Rb4FeSbCl12 (#123) was studied in r²SCAN+U+rVV10, where its formation enthalpy equals -1.6 eV per atom.
Within r2SCAN, Rb3NdV2O8 (#164) is found to have a formation enthalpy of -2.8 eV per atom.
Within r2SCAN, Ti5VFe4 (#123) is found to have a formation enthalpy of -0.2 eV per atom.
YHf3Al8 (#160) was studied in r2SCAN, where its formation enthalpy equals -0.5 eV per atom.
La6GeAs2Te3 (#12) was studied in r²SCAN+rVV10, where its formation enthalpy equals -1.8 eV per atom.
NaY2RuO6 (#14) was studied in r2SCAN, where its formation enthalpy equals -2.7 eV per atom.
Ti4Fe3Pd (#123) was studied in r2SCAN, where its formation enthalpy equals -0.3 eV per atom.
Ti2NbZn6 (#191) was studied in r2SCAN, where its formation enthalpy equals -0.2 eV per atom.